Ru2Nb2C3 [C2/m] by DFT-r2SCAN -> unit-cell parameter a 10.32 angstrom, lattice parameter b 3.227 angstrom, cell parameter along the c axis 5.216 angstrom, theoretical density 8.434 g cm⁻³, avg. NN distance rNN 2.089 angstrom, angle between the a and c axes of the conventional cell 105.9 °
BaYCu2Ga2 [P-3m1] by PET-MAD-S 1.6 (machine-learned potential) -> Hill-averaged shear modulus GH 26.51 GPa, E_Hill 69.25 GPa, elastic stiffness c11 116.5 GPa, elastic stiffness c12 36.69 GPa, elastic stiffness c13 41.11 GPa, elastic stiffness c33 75.15 GPa